crystal & symmetry & system & method & remark & result \\
\hline
Y$_2$SiCl$_2$ & R$\bar{3}$m & - & r2SCAN+rVV10 shifted to the HSE06 gap & - & direct absorption at 589 nm 37 per μm \\
NbCuAuZn & P4mm & - & DFT (r2SCAN) & - & field gradient Vzz (Au) -7.07 ×10²¹ V/m²; field gradient's asymmetry (Au) 0.00; quadrupole coupling size (Au) 93.6 MHz; highest NQR line (Au) 46.8 MHz \\
Y$_2$CoRu$_3$ & R$\bar{3}$m & - & r2SCAN + SOC & - & orbital moments (spins along c, Y) -0.008 μB; orbital moments (spins along a, Ru) -0.001 μB \\
Sr$_2$Rh$_4$GeAs$_3$ & P$\bar{4}$m2 & - & DFT (r2SCAN) & - & energy above hull 60 meV/atom \\
ZrFeAs$_2$ & P4/nmm & - & r2SCAN + SOC & - & magnetic anisotropy constant -0.83 MJ/m³; magnetic anisotropy energy -0.35 meV per magnetic atom \\
NaBe4SbO7 & P63mc & holes & r2SCAN + SOC & - & highest power factor over relaxation time (600 K) 25 ×10¹⁰ W/(m K² s); highest power factor over relaxation time (900 K) 29 ×10¹⁰ W/(m K² s) \\
Ra2YbRuO6 & Fm-3m & - & r2SCAN shifted to the HSE06 gap & - & refractive index at long wavelengths 2.32; electronic permittivity 5.38; refractive index at 589 nm 2.56; onset of direct absorption at 1 per μm 2.28 eV; theoretical onset above band gap 0.05 eV; onset of direct absorption at 10 per μm 2.45 eV \\
ordered Ba$_{0.75}$Sr$_{0.25}$Au & Im$\bar{3}$m & - & DFT (r2SCAN) & - & field gradient Vzz (Au) -8.56 ×10²¹ V/m² \\
Cs$_2$FeTe$_2$ & Ibam & - & r2SCAN+rVV10 & - & energy above hull 40 meV/atom \\
Zn4P6N12Se & I-43m & at 300 K & DFT (r2SCAN) & - & frequency below which heat is carried in 100 nm grains (50%) 122 cm-1; frequency below which heat is carried in 100 nm grains (90%) 444 cm-1 \\
WNiRh$_6$ & C2/m & - & r2SCAN + SOC & - & magnetic anisotropy constant 0.23 MJ/m³; magnetic anisotropy energy 0.16 meV per magnetic atom \\
Mg$_2$ZrNi$_9$ & R$\bar{3}$m & - & r2SCAN + SOC & - & magnetic anisotropy constant -0.45 MJ/m³; magnetic anisotropy energy -0.047 meV per magnetic atom \\
Ba2P2TeO9 & P-1 & Ba vacancy, site 2i at 0.37 0.81 0.42 & hybrid DFT (HSE06) & further charges may be stable & transition level above valence band (+2/0) 0.83 eV; transition level below conduction band (+2/0) 4.33 eV; transition level above valence band (0/-1) 1.00 eV; transition level below conduction band (0/-1) 4.16 eV \\
a-In$_{12}$Te$_{88}$ (at.%) & - & - & DFT (r2SCAN) & - & static dielectric constant 32.709 \\
MgCr2O2(PO4)2 & P-1 & - & r2SCAN+U shifted to the HSE06 gap & - & refractive index at 589 nm 1.90 \\
BaW$_2$TeO$_9$ & P2$_1$ & La atom occupying a Ba lattice site, in the growth that favours it most & r2SCAN with HSE06 band edges & further charges may be stable & formation energy with Fermi level at valence band top (charge +1) -1.96 eV; formation energy with Fermi level at valence band top (charge 0) 1.73 eV \\